| formula | space group | system | functional | remark | formation energy [eV] |
|---|---|---|---|---|---|
| Co9Mg2Ca | R-3m, #166 | neutral Mg vacancy, 36-atom cell, from the pure elements | optPBE-vdW | doubtful: it includes the strain energy of another functional's geometry | 2.41 |
| AuAgSr2O4 | C2/m, #12 | neutral O self-interstitial, 24-atom cell, from the pure elements | r2SCAN+D3(BJ) | doubtful: it includes the strain energy of another functional's geometry | 0.79 |